CrMnTe$_{2}$ (P4/mmm)
functional: LDA
density of states within about 0.2 eV of the Fermi level: 0.743 states/eV per atom
mean Fermi velocity: 5.023 10⁵ m/s
spin polarisation near the Fermi level: -11.07 %
largest spin moment on one atom: 3.582 μB

LaZnSn (Ima2)
functional: PBEsol
lattice constant a: 4.698 Å
lattice constant b: 8.029 Å
lattice constant c: 7.971 Å
density: 7.136 g/cm³
mean distance to the nearest neighbour: 2.808 Å

Cd$_{4}$MnS$_{5}$ (R3m), -1% biaxial strain in the (0001) plane
functional: LDA
strain normal to the (0001) plane: 0.999 %

NbTi$_{3}$Si$_{3}$Ge (Pm), +4.5% shear strain between [010] and [001]
functional: PBEsol
mean distance to the nearest neighbour: 2.520 Å
shortest distance from Nb to its first shell of neighbours: 2.531 Å
longest distance from Nb to its first shell of neighbours: 2.968 Å